Simulation summary

crystal & space group & case & method & remark & result \\
\hline
tetragonal CoHfSi(100) slab & #129 & film thickness 7.4 Å & r2SCAN meta-GGA & - & electronic DOS in a window of about ±0.2 eV centered on the Fermi energy 0.637 states/eV per atom \\
Pt4Sn & I4/m & (110) surface, 8.9 Å film & MS0 & doubtful: it includes the strain energy of another functional's geometry & surface energy 1.85 J/m² \\
Bi2Se3O10 & C2/c & Si substituting for Se (3-fold site), 1 in 6 & r²SCAN+rVV10 & doubtful: it includes the strain energy of another functional's geometry & substitution energy -4.90 eV \\
monoclinic SnGe & #8 & substitutional P on the Ge site (site 4 of 4), 1/16 substitution & r²SCAN+SOC & - & electronic DOS in a window of about ±0.4 eV centered on the Fermi energy 0.195 states/eV per atom \\